Simulation summary

Compound  Symmetry  Functional  Bulk modulus [GPa]
LaNbO4  C2/c  DFT (r2SCAN)  114